Calculated properties

[r2SCAN] H interstitial defect near the Al2O3–In0.5Ga0.5As(110) interface, 0.1 Å into the In0.5Ga0.5As from interface 2, the lower (110) face of In0.5Ga0.5As against Al2O3, bonded to 1 As at charge +1, bonded to 1 Ga at charge -1 (remark: one site in one model; one charge is only metastable; its depth differs with its charge; the same calculation in HSE06 missed its lab check): +1/0 CTL relative to the In0.5Ga0.5As VBM = 0.88 eV, +1/-1 CTL relative to the In0.5Ga0.5As VBM = 0.36 eV